Computed values

[r2SCAN] am-InGaZnO₄, O atom (bonded to 1 In, 2 Ga and 1 Zn; 3.18 Å from the defect) at an O vacancy holding one H (charge -1; as H on metal; the missing O was bonded to 1 In and 3 Ga; nearest metals Ga at 2.0 Å, Ga at 2.2 Å, Ga at 2.5 Å, In at 2.5 Å and In at 2.9 Å) (remark: such values missed their lab check; a learned potential made the glass; metals trap two of the electrons, and in HSE06 such forms are almost never as stable as charge +1): quadrupole coupling C_Q of ¹⁷O = -1.91 MHz, field-gradient asymmetry η = 0.72